Computed values

(1̄11)-oriented monoclinic HfO₂ after surface hydroxylation (2.3 × 10¹⁴ terminal and 2.3 × 10¹⁴ bridging OH groups/cm²), surface Hf atom (bonded to 6 O, and to N of the adsorbate; 1.7 Å below the adsorbate-free surface's top heavy atom; one of 2 alike) beside the adsorbed product of the step O-Hf(NMe2)3* → O-Hf(NMe2)(NMeCH2)* + HNMe2 (earlier: Hf(NMe2)4 binds at O-H and loses NMe2 as HNMe2), coverage 0.76 per nm²
functional: PBEsol ΔSCF on r²SCAN+rVV10 geometries
remark: its lab check passed, but had no case like this; the product may have lower forms; less sure for a transition metal in a compound
Hf 4f7/2 BE shift from the substrate signal: -0.17 eV